Simulation summary

[DFT-LDA] Sn5O6 (P21/c), N substituting for O (site 2 of 3), 1 in 24 (remark: doubtful: it includes the strain energy of another functional's geometry): ΔE_sub = 4.01 eV
[r²SCAN] Hf4Zr3C2N5 (P1), neutral Zr vacancy (site 1 of 3), 42-atom cell: average outward movement of the atoms coordinating the defect site = 0.075 angstrom, largest displacement magnitude among host-lattice atoms = 0.106 angstrom
[HSE] Sc4AsTe3 (I4/mmm), I substituting for Te (site 1 of 2), 1 in 12: density of states N(E) averaged over approximately EF ± 0.4 eV = 0.444 states/eV per atom
[SevenNet-l3i5 (machine-learned potential)] Al2InGa3As2Sb4 (C2, #5): formation energy from the elements = 0.02 eV/atom
[r²SCAN] Pd-Ni-Sn compound Pd12NiSn3 (P4/mmm, #123), neutral vacancy on the Pd sublattice (site 1 of 5), 32-atom cell: average outward movement of the atoms coordinating the defect site = -0.075 angstrom, largest displacement magnitude among host-lattice atoms = 0.122 angstrom
[GGA-PBEsol] ordered GeS0.375Se0.5Te0.125 (Cm, #8), neutral vacancy on the Ge sublattice (site 2 of 8), 48-atom cell: average outward movement of the atoms coordinating the defect site = 0.234 angstrom, largest displacement magnitude among host-lattice atoms = 0.239 angstrom
[GGA-PBEsol] zirconium nickel boride (ZrNi5B2) (Immm, #71): density of states N(E) averaged over approximately EF ± 0.2 eV = 0.428 states/eV per atom
[GGA-PBEsol] magnesium zinc oxide (MgZn5O6) (P2, #3), neutral vacancy on the Zn sublattice (site 2 of 3), 24-atom cell (remark: doubtful: it relaxed to a cell whose proportions differ from the given one's by over 8%): calculated widest gap in the density of states around EF = 1.210 eV, calculated energy separation between the highest filled and lowest empty states = 0.000 eV